DFT results

## β-calcium nitride
r2SCAN+rVV10 results
density: 2.74 g/cc
energy relative to competing phases: 14 meV per atom
cohesive energy E_c: 4.23 eV atom⁻¹
experiment: Ca3N2 (cubic, Ia-3): density = 2.63 g/cm³ (X-ray)

## hexagonal actinium bromide (space group P63/m)
r2SCAN+rVV10 results
magnetic moment per atom: 0.0 Bohr magnetons per atom

## CuAlPN3 (space group P21)
r2SCANh results
heat of formation: -0.8 eV atom⁻¹

## Be5(SO4)3Cl4 (space group P-4)
DFT-HSE06 results
magnetic moment per atom: 0.0 Bohr magnetons per atom

## tetragonal MnRb3F7 (space group P4/mbm)
r2SCAN+U results
remark: the magnetic order is undecided
magnetic moment per atom: 0.3 Bohr magnetons per atom

## tetragonal AgKTe (space group P4/nmm)
HSEsol results
calculated bandgap energy: 1.5 eV

## orthorhombic MnEuSi (space group Pnma)
DFT-PBE results
magnetic moment per atom: 1.4 Bohr magnetons per atom

## orthorhombic Mn2NiCl6 (space group Pnnm)
a study of an altermagnet's splitting in HSE06 (with r2SCAN+U+rVV10's k-mesh correction) results
remark: from a coarse k-mesh
HSE06 mean altermagnetic band splitting: 0.084 eV

## Cu2ZnSiS4 (space group Pmn21)
PBEsol, under hydrostatic pressure results
bulk modulus from hydrostatic compression: 90 GPa

## Li2AuF5 (space group I4/m)
DFT-r2SCAN results
density: 4.66 g/cc
cohesive energy E_c: 3.53 eV atom⁻¹

## chalcopyrite zinc germanium nitride
DFT-HSE06 results
heat of formation: -0.2 eV atom⁻¹

## Rb3Mn2As2Cl (space group Cmcm)
r2SCAN+rVV10 results
calculated smallest valence-to-conduction band separation at the same k-point: 0.58 eV

## rhombohedral TiMnBa2O6 (space group R-3m)
DFT-r2SCAN results
calculated smallest valence-to-conduction band separation at the same k-point: 2.21 eV

## hexagonal Tc3Nb3Na2Te6 (space group P-6)
DFT-r2SCAN results
heat of formation: -0.6 eV atom⁻¹

## Ni3CuAlSi3 (space group Pmm2)
DFT-r2SCAN results
compression modulus: 166 GPa

## cubic PdAgF3 (space group Pm-3m)
DFT-r2SCAN results
maximum local magnetic moment: 1.19 μB
saturation magnetic polarisation J_s: 0.00 T
FM stabilisation energy against the most favourable competing order: -342 meV per magnetic atom

## trigonal Mn5Te8 (space group P-3m1)
DFT-r2SCAN results
average volume per atom: 27 Å³ per atom

## LiNd (space group Pm-3m)
DFT-r2SCAN results
average volume per atom: 28 Å³ per atom

## tetragonal FeF5 (space group I4/m)
r2SCAN+U results
average volume per atom: 13 Å³ per atom

## tetragonal CuMnP (space group P4/nmm)
HSE06+D3 results
calculated bandgap energy: 0.0 eV

## cubic SnCuEr (space group F-43m)
DFT-PBE results
density: 8.71 g/cc
total density of states (TDOS) at E_F: 0.15 per eV per atom

## orthorhombic PtLa2H4O2 (space group Fmmm)
DFT-r2SCAN results
magnetic moment per atom: 0.0 Bohr magnetons per atom

## monoclinic La2BaF8 (space group C2/m)
DFT-HSE06 results
average volume per atom: 16 Å³ per atom

## cubic VAg3Se4 (space group P-43m)
r2SCAN+rVV10 results
heat of formation: -0.3 eV atom⁻¹